Calculated properties

Task: estimate the HSE06 ΔSCF on r²SCAN+rVV10 geometries result for an I atom (bonded to Si; one of 2 alike) of intact adsorbed SiI4 on hydroxylated monoclinic HfO2(-111), with 2.3 terminal OH and 2.3 bridging OH per nm² (coverage 0.76 per nm²) (remark: its lab check passed, but had no case like this; partly dissociated, with a bond stretched by over 18%; at best metastable, as a reacted form is lower).
Answer: EB(I 3d5/2) (adsorbate-free surface E_vac = 0, calibrated to one experimental line) 624.95 eV

Q: What does PBEsol ΔSCF on r²SCAN+rVV10 geometries give for an I atom (in BI; bonded to B) of reacted BI3 (split into BI (on Cu) and 2 × I (on Cu)) on pristine Cu(111) (at a coverage of 1.14/nm²) (remark: its lab check passed, but had no case like this; other products may be lower)?
A: The I 3d5/2 core-level binding energy relative to EF (calibrated against one experimental peak) is 619.65 eV.

Task: estimate the r²SCAN ΔSCF on r²SCAN+rVV10 geometries result for an I atom (bonded to Hf, and to Ni of the surface; one of 2 alike) of intact adsorbed HfI4 on clean NiSi(010) (Pnma setting, b the shortest axis) (at a coverage of 0.89/nm²) (remark: its lab check passed, but had no case like this; the thin slab distorts; the surface is metastable, as it has a lower form; partly dissociated, with a bond stretched by over 18%; at best metastable, as a reacted form is lower).
Answer: I 3d5/2 core-level binding energy relative to EF (calibrated against one experimental peak) 619.29 eV

Task: estimate the PBEsol ΔSCF on r²SCAN+rVV10 geometries result for an I atom (bonded to Ti, and to Co and Si of the surface; one of 2 alike) of intact adsorbed TiI4 on pristine CoSi2(111) terminated by a complete Si–Co–Si triple layer (at a coverage of 0.91/nm²) (remark: its lab check passed, but had no case like this; partly dissociated, with a bond stretched by over 18%; at best metastable, as a reacted form is lower).
Answer: I 3d5/2 core-level binding energy relative to EF (calibrated against one experimental peak) 619.79 eV